Simulation summary

With HSE06@PBE, we obtain for a freestanding sheet of MgGeSi2O6 [R3, No. 146] (thickness 1 layer) (remark: doubtful) an electron affinity of 0.82 eV. Calculations on MgCaS2(10-10) [R-3m, No. 166] (5.6 Å slab) with LDA yield an electron affinity of 2.42 eV. With LDA, we obtain for a freestanding sheet of SnSSe [C2/m, No. 12] (2-layer-thick film) an electron affinity of 5.42 eV. With PBEsol, we obtain for the (110) surface of C [Fd-3m] (6.3 Å film, hydrogen-capped) an electron affinity of 1.01 eV. With HSE06@PBE, we obtain for the (001) surface plane of periclase (MgO) (8.3 Å slab) an electron affinity of 1.28 eV. Measurements on MgO (Fm-3m) find an electron affinity of 1 eV. Calculations on ordered Sc0.5Ga0.5N(10-10) [R-3m, No. 166] (3.6 Å slab) with LDA yield an electron affinity of 3.86 eV. With r2SCAN, we obtain for AlTlPAs(11-20) [P3m1, No. 156] (10.3 Å slab) an electron affinity of 4.28 eV. Calculations on the (100) surface of PbSnSe2 [P4/nmm] (6.5 Å film) with PBE0@PBE yield an electron affinity of 3.59 eV. With PBEsol, we obtain for WNiO4(001) [P2/c, No. 13] (7.3 Å slab) (remark: not the ground state) an electron affinity of 5.97 eV. With PBE, we obtain for Al2GaAs3(010) [Imm2, No. 44] (6.0 Å slab) an electron affinity of 4.88 eV. With PBEsol, we obtain for brookite TiO2(010) (9.2 Å slab) an electron affinity of 5.35 eV. In experiments on TiO2 (phase not stated), the electron affinity is 4.1 eV (from conduction band minimum versus vacuum). Calculations on the (10-10) surface of wurtzite AlN [P63mc] (10.8 Å film) with HSE06@PBE yield an electron affinity of 2.68 eV. When AlN (P63mc) is measured, the electron affinity is 1.9 eV.